Calculated properties

amorphous phase of In-Ga-Zn-O with 4:1:1 cation stoichiometry, O atom (bonded to 3 In and 1 Zn; 2.60 Å from the defect) at an O vacancy with one H 3.6 Å away (charge -1; as H on metal; the missing O was bonded to 2 In, 1 Ga and 1 Zn; the metals nearest to the vacant site are Zn at 1.8 Å, In at 1.8 Å, Zn at 2.5 Å, In at 2.7 Å and In at 3.5 Å) by r2SCAN (remark: such values missed their lab check; a learned potential made the glass; it may ionize in a larger cell; metals trap two of the electrons, and in HSE06 such forms are almost never as stable as charge +1) -> ¹⁷O quadrupolar coupling constant C_Q -3.22 MHz, quadrupolar asymmetry 0.62
amorphous Si$_{2}$N$_{2}$O network, reaction Si-N + HCl → Si-Cl + H-N of one molecule with one Si-N bond, at one 1.76 Å bond picked as typical, with the attacked Si bonded to 1 O and 3 N, and the leaving N to 3 Si at angles of 134° and 139° to the bond by PBE0-D3(BJ) on r2SCAN+rVV10 geometries (remark: the same calculation in r2SCAN+rVV10 missed its lab check on reaction energies; a learned potential made the glass) -> energy of the product minus that of the free molecule plus the empty glass 1.19 eV
bare Ge(100), with buckled dimers (p(2×2)), C atom (bonded to O and 2 C, and to Ge of the surface) of intact adsorbed hexafluoroacetylacetone (enol), coverage 0.78 per nm² by HSE06 ΔSCF on r2SCAN+rVV10 geometries (remark: its lab check passed, but had no case like this) -> C 1s binding energy (referenced to the vacuum level of the adsorbate-free surface, calibrated to one measured line) 290.92 eV
Ga-Zn-O in the amorphous phase (Ga:Zn at. ratio 2:1), O atom (bonded to 1 Ga and 2 Zn at 1.81 to 1.94 Å), defect-free, quenched sample 4 by LAK on r2SCAN geometries (remark: such values missed their lab check; a learned potential made the glass) -> ¹⁷O quadrupolar coupling constant C_Q 4.90 MHz
Ge4SeS3 (P-1), Ta on Ge's site, an ordered alloy, on the 2i site with 3 S neighbours at a mean 2.44 Å, in the growth that favours it most, with chemical potentials relative to the elements of -2.44 eV for Ta and 0 eV for Ge by r2SCAN+rVV10 with HSE06 band edges (remark: not checked against measurements) -> formation energy in the +3 charge state with the Fermi level at the valence band maximum 1.81 eV, formation energy in the +2 charge state with the Fermi level at the valence band maximum 1.91 eV, formation energy in the +1 charge state with the Fermi level at the valence band maximum 2.30 eV, formation energy in the 0 charge state with the Fermi level at the valence band maximum 3.00 eV, formation energy in the -1 charge state with the Fermi level at the valence band maximum 4.03 eV, formation energy in the -2 charge state with the Fermi level at the valence band maximum 5.38 eV
dissociation of adsorbed Hf(N(CH$_{3}$)$_{2}$)2(NH$_{3}$) into adsorbed Hf(N(CH$_{3}$)$_{2}$)2 and adsorbed NH$_{3}$ on Hf/N-terminated HfN(100) by r2SCAN+rVV10//rev-vdW-DF2 (remark: this method puts whole depositions too far uphill) -> reaction energy at infinite separation of the adsorbed species -0.02 eV
bare AlN(10$\bar{1}$0) surface, Cl atom (in Cl4Ta; bonded to Ta) of reacted TaCl5 (split into Cl4Ta (on Al and N) and Cl (on Al)), coverage 1.08 per nm² by r2SCAN ΔSCF on r2SCAN+rVV10 geometries (remark: not checked against measurements; other products may be lower) -> Cl 2p3/2 chemical shift referenced to gas-phase TaCl$_{5}$, mean of 5 Cl bonded to Ta -2.53 eV, ΔE$_{IS}$(Cl 2p3/2) relative to Cl bonded to Ta in gaseous TaCl$_{5}$, averaged over 5 such Cl atoms -1.37 eV, core-hole screening (final-state) term of the Cl 2p3/2 shift relative to Cl bonded to Ta in gaseous TaCl$_{5}$, a 5-atom average -1.16 eV
CuAu-I ordered InGaAs2 (P-4m2), Os on Ga's site, In and Ga in alternate (001) planes (the real alloy is mostly random), charge +1, atom: In with 4 As at 2.62 to 2.68 Å, 4.2 Å from the defect by PBEsol ΔSCF on r2SCAN geometries (remark: such values missed their lab check, which had only other elements; one k-point can split like atoms by about 0.3 eV) -> In 3d core-level shift (CLS) referenced to the ideal bulk crystal 0.10 eV
In-Ga-O in the amorphous phase (In:Ga at. ratio 1:1), O atom (bonded to 1 In and 2 Ga; 3.81 Å from the defect) at interstitial H (charge -1; as a hydroxyl; nearest metals Ga at 2.3 Å, Ga at 2.5 Å, In at 2.5 Å, In at 3.2 Å and In at 3.2 Å) by r2SCAN (remark: not checked against measurements; a learned potential made the glass; metals trap two of the electrons, and in HSE06 such forms are almost never as stable as charge +1; includes a lasting rearrangement of the glass; without the cell's charged background, about 0.2 eV higher per unit of positive charge; with the core hole its sign may differ) -> initial-state O 1s core-level shift (CLS) from the mean O binding energy in the defect-free film -0.02 eV, initial-state ΔBE(O 1s) vs. the same atom without the defect 0.04 eV
vapor-phase ligand metathesis of InHF$_{2}$ with AlH$_{3}$ giving InH$_{2}$F and AlH$_{2}$F by ωB97X-D3(BJ) -> 298 K reaction entropy at 1 bar 7.4 J/(mol K), vibrational zero-point term in Δ$_{r}$H 2.3 kJ/mol
reactant complex of the gas-phase oxygen transfer TaHCp2 + N2O → TaH(O)Cp2 + N2, triplet by r2SCAN-D4//ωB97X-D3(BJ) (remark: not checked against measurements; strong spin-orbit coupling is left out) -> ΔH(298 K) relative to separated reactants -55.0 kJ/mol
MFM capacitor at V = 0 (film: Pca21 Hf$_{0.5}$Zr$_{0.5}$O$_{2}$ (001), both electrodes: TaN (111) with Ta termination), 8 cation planes thick, ordered alloy, rock-salt TaN strained to fit the film, abrupt single-domain model, polarization counted from cubic fluorite, with 1/2 O added and 1/2 H added for each outermost cation at its top interface, polarized away from the top interface by PBEsol on r2SCAN+rVV10 geometries (remark: not checked against measurements; an electrode reconstructed; a band edge may be pinned at the Fermi level) -> out-of-plane electric field E$_{z}$ inside the film (negative if antiparallel to P) 7.6 MV/cm
adsorbate-free Mo(110), band of the symmetric Mo-Si stretch of SiH bonded to four Mo (one mode per cell) at the reacting site after the step SiH3* → SiH2* + H* (earlier: SiH4 dissociates at its bond to H), 1.1 nm² cell by rev-vdW-DF2 (remark: such values missed their lab check in r2SCAN+rVV10; the product may have lower forms) -> harmonic normal-mode frequency 367 1/cm
a free-standing (001) film of 6 cation layers cut from tetragonal (P42/nmc) HfO2, indexed on a 3.6 × 3.6 × 5.2 Å cell, with 2 × (O replaced by NH) on each face per 25 Å² cell by r2SCAN+rVV10 (remark: not checked against measurements; the bare film is only metastable; it may have no barrier to the lower form; sensitive to the arrangement of H; only metastable) -> IE shift vs. bare film (from bulk E$_{v}$, avg. of both faces) -1.86 eV
uncovered β-Ga$_{2}$O$_{3}$ (010) surface, ordered monolayer of the sulfonic acid C12H26O3S (R-SO3H → RSO3* + H*, R = dodecyl, H* on a surface anion), 2.91 molecules per nm², 2 per cell by BEEF-vdW on rev-vdW-DF2 geometries (remark: not checked against measurements; the uncoated surface has a lower, rebuilt form) -> ΔE$_{rxn}$ per molecule (vs uncoated surface + gas, negative if favourable) -3.33 eV
In-Ga-O in the amorphous phase (In:Ga at. ratio 1:5), Ga atom (with a share of the trapped electrons; neighbours O at 1.93, 1.97 and 2.00 Å; nearest metal Ga at 3.08 Å; 2.16 Å from the defect) at interstitial H (charge -1; as a hydroxyl; nearest metals Ga at 2.2 Å, Ga at 2.3 Å, In at 2.7 Å, Ga at 3.3 Å and Ga at 3.6 Å) by LAK ΔSCF on r2SCAN geometries (remark: not checked against measurements; a learned potential made the glass; the structure isn't a minimum in HSE06; it may ionize in a larger cell; metals trap two of the electrons, and in HSE06 such forms are almost never as stable as charge +1; without the cell's charged background, about 0.2 eV higher per unit of positive charge) -> core-electron binding energy shift ΔCEBE of Ga 2p from the Ga mean in the defect-free film -1.42 eV
[Ir(C$_{2}$H$_{4}$NO$_{2}$)(H$_{2}$O)$_{4}$]²⁺ complex in water, octahedral, singlet, ligand bound by 1 amine N and 1 carboxyl O; ligand, in any protonation state: glycinate by B3LYP-D4/C-PCM with no outer waters -> harmonic wavenumber of the highest-frequency mode 3775 1/cm
SiC (silicon carbide) (F$\bar{4}$3m, no. 216), Sn_Si at the C-core Lomer edge dislocation, Burgers vector 1/2⟨110⟩, line along ⟨110⟩, glide plane (001), core structure: 5/7 ring, one defect per 12.3 Å of line by r2SCAN (remark: the crystal between the cell's cores is strongly sheared) -> shortest interatomic distance to Sn at the core in charge state 0 2.16 Å, q_Löwdin(Sn) at the dislocation core, defect charge q = 0 1.02 e, distance r from the core center, most stable site, charge state 0 3.0 Å, excess Voronoi volume of its most stable site in the clean dislocation core, for charge state 0 19.8 %
XeF2 adsorbed on hydroxylated bixbyite In2O3(111), with 3.4 bridging OH per nm², coverage 0.56 per nm², intact by r2SCAN+rVV10 (remark: not checked against measurements; at best metastable, as a reacted form is lower in r2SCAN+rVV10) -> E$_{slab}$+ads − E$_{slab}$ − E$_{ads}$,free -0.74 eV
near-interface N_O plus H in an a-Al$_{2}$O$_{3}$/a-InGaZnO$_{4}$ stack, 0.2 Å into the amorphous InGaZnO4 from interface 1 by HSE06 (remark: one site in one model; the passivant doesn't stay bonded at the defect) -> total spin magnetisation in charge state +1 1 μB, largest atomic Hirshfeld spin population, on N, charge state +1 0.77 μB
perovskite polymorph of KNbO$_{3}$, (110) film at -2% biaxial strain, space group Amm2, pseudocubic axes a ≤ b by LDA (remark: the same calculation in r2SCAN+rVV10 missed its lab check; the cell is polar, so this may be a frozen ferroelectric's response; r2SCAN+rVV10 missed a lab check of how strain shifts anatase's soft mode) -> soft-mode frequency along the a axis 195 1/cm, frequency of the soft mode polarized along b 195 1/cm, wavenumber of the soft transverse optical phonon polarised along c 147 1/cm, ratio of the soft-mode dielectric strength to the ionic permittivity along a 0.30, fractional soft-mode contribution to ε$_{ion}$ along b 0.30, soft-mode dielectric strength normalised to the sum over all polar phonons (E ∥ c) 0.89
single Cl adatom on bare α-quartz SiO$_{2}$(0001), closed by siloxane bridges by rev-vdW-DF2 (remark: not checked against measurements) -> E$_{b}$ of the adatom relative to the free atom (negative = bound) -0.239 eV
luzonite Ga$_{3}$AlAs$_{4}$ (P$\bar{4}$3m, no. 215), C interstitial, an ordered alloy by DD-RSH-CAM (remark: a lower state may be missing; this method missed its lab check) -> trap level E$_{t}$ − E$_{v}$ (+1/0) 0.42 eV, trap depth E$_{c}$ − E$_{t}$ (+1/0) 1.47 eV, trap level E$_{t}$ − E$_{v}$ (0/-1) 1.09 eV, trap depth E$_{c}$ − E$_{t}$ (0/-1) 0.80 eV
Ru_5 on Si(111) terminated with 1 ML CH$_{3}$, counted as one CH$_{3}$ per top Si atom, lowest flat-lying form by r2SCAN+rVV10 (remark: may include a change of the surface itself; an atom lies within the surface; the lowest form lies wholly beneath the top layer; the flat form isn't level) -> smallest Ru-Ru separation within the cluster 2.74 Å, nearest-neighbour distance to surface Si 2.30 Å, total Hirshfeld spin moment of the cluster 0.1 μB, metal–support adhesion energy of the whole cluster, with the free cluster held in its adsorbed shape (positive if bound) 22.34 eV